{"formula": "LaTaCoAu", "sg": "Amm2, no. 38", "xc": "PBEsol", "E_form [eV atom⁻¹]": 0.00}
{"formula": "Sb2Te2Se", "case": "sheet", "xc": "revPBE", "electron affinity (EA) [eV]": 3.92}
{"formula": "WAs2", "sg": "I4/mmm", "xc": "PBE+D3(BJ)", "atomic volume [A^3/atom]": 17.4}
{"formula": "LiAgF2", "sg": "Cm, no. 8", "xc": "PBEsol", "E_form [eV atom⁻¹]": -1.89}